Within r²SCAN, LiAgPbSe2 in P2/c is found to have a mean Li-site bond distance (CN = 8) of 2.888 Å.